Calculations on Rh4Pd2Be5 (space group I4/mmm, no. 139) with r2SCAN yield a shear elastic modulus of 96 GPa and an E-modulus of 249 GPa.

Calculations on NbTcTe (space group F-43m, no. 216) with r2SCAN yield a shear elastic modulus of 64 GPa and an E-modulus of 171 GPa.

Calculations on CuTcO4 (space group P6_3mc, no. 186) with r2SCAN+U+rVV10 yield a shear elastic modulus of 13 GPa and an E-modulus of 36 GPa.

Calculations on KNaTe (space group Pnma) with r2SCAN+rVV10 yield a shear elastic modulus of 12 GPa and an E-modulus of 30 GPa.

With r2SCAN+rVV10, we obtain for BaPbS2 (space group Amm2, no. 38) a shear elastic modulus of 25 GPa and an E-modulus of 62 GPa.

With r2SCAN+U, we obtain for NiGa3V4O16 (space group P-1, no. 2) a shear elastic modulus of 62 GPa and an E-modulus of 155 GPa.

With r2SCAN+rVV10, we obtain for PdPt3Sn4S4 (space group Pca21) a shear elastic modulus of 65 GPa and an E-modulus of 166 GPa.

Calculations on Ba2La7As3Se4S2 (space group I4/mmm, no. 139) with r2SCAN yield a shear elastic modulus of 37 GPa and an E-modulus of 92 GPa.

With r2SCAN+U, we obtain for zincblende CoO a shear elastic modulus of 37 GPa and an E-modulus of 102 GPa. When CoO (Fm-3m) is measured, the Young's modulus is 170 GPa. When CoO (cubic, Fm-3m) is measured, the shear modulus is 71.3 GPa (single crystal, 298 K, Hill average from single-crystal moduli).

Calculations on KNb3O8 (space group Cmcm, no. 63) with r2SCAN yield a shear elastic modulus of 26 GPa and an E-modulus of 68 GPa.

Calculations on La2BeSiO2 (space group P6_3/mmc, no. 194) with r2SCAN yield a shear elastic modulus of 61 GPa and an E-modulus of 152 GPa.

Calculations on ZrNb2C2 (space group Fddd, no. 70) with r2SCAN yield a shear elastic modulus of 93 GPa and an E-modulus of 242 GPa.

With r2SCAN, we obtain for K2CdH4 (space group Pnma, no. 62) a shear elastic modulus of 9 GPa and an E-modulus of 23 GPa.

With r2SCAN+rVV10, we obtain for TiSi31C32 (space group P-43m, no. 215) a shear elastic modulus of 190 GPa and an E-modulus of 445 GPa.

With r2SCAN, we obtain for ErScAl (space group I4/mmm, no. 139) a shear elastic modulus of 37 GPa and an E-modulus of 93 GPa.

Calculations on Ni3V2O8 (space group P4332) with r2SCAN+U yield a shear elastic modulus of 69 GPa and an E-modulus of 177 GPa.

With r2SCAN, we obtain for Cs2Rb2BaSrTh2O8 (space group P2) a shear elastic modulus of 31 GPa and an E-modulus of 80 GPa.

Calculations on CsCu5AuP2 (space group P4/nmm, no. 129) with r2SCAN yield a shear elastic modulus of 20 GPa and an E-modulus of 54 GPa.

With r2SCAN, we obtain for Sc4As2O (space group I4/mmm, no. 139) a shear elastic modulus of 58 GPa and an E-modulus of 147 GPa.

With r2SCAN+U, we obtain for CaLa2Co2Si3O12 (space group I4_1/acd, no. 142) a shear elastic modulus of 69 GPa and an E-modulus of 181 GPa.

With r2SCAN, we obtain for Ti4ZnAl11 (space group P4mm, no. 99) a shear elastic modulus of 91 GPa and an E-modulus of 217 GPa.

With r2SCAN, we obtain for Sc2Mg2Zr4Nb2Al9 (space group P-6m2, no. 187) a shear elastic modulus of 82 GPa and an E-modulus of 195 GPa.

With PBEsol, we obtain for Ti9VB2Sb6 (space group P312, no. 149) a shear elastic modulus of 91 GPa and an E-modulus of 223 GPa.

With r2SCAN+rVV10, we obtain for Tb7FeI12 (space group R-3, no. 148) a shear elastic modulus of 14 GPa and an E-modulus of 35 GPa.

With r2SCAN, we obtain for Ni2Cu49Ge6 (space group C2/m, no. 12) a shear elastic modulus of 49 GPa and an E-modulus of 134 GPa.

With r2SCAN, we obtain for Pt6Si5 (space group P2_1/m, no. 11) a shear elastic modulus of 78 GPa and an E-modulus of 206 GPa.

Calculations on PbO2 (space group Pbca, no. 61) with r2SCAN yield a shear elastic modulus of 40 GPa and an E-modulus of 106 GPa.

Calculations on Tb2Ge2O7 (space group Fd-3m, no. 227) with r2SCAN+rVV10 yield a shear elastic modulus of 126 GPa and an E-modulus of 317 GPa.

Calculations on HgBeSiO4 (space group I-4, no. 82) with r2SCAN yield a shear elastic modulus of 51.5 GPa and an E-modulus of 136 GPa.

Calculations on Rb2GdLuO4 (space group P2/m) with r2SCAN+rVV10 yield a shear elastic modulus of 54 GPa and an E-modulus of 136 GPa.

Calculations on La3Pd4H12 (space group Im-3m, no. 229) with r2SCAN yield a shear elastic modulus of 32 GPa and an E-modulus of 86 GPa.

Calculations on MoO2 (space group I4_1/a, no. 88) with r2SCAN yield a shear elastic modulus of 131 GPa and an E-modulus of 341 GPa.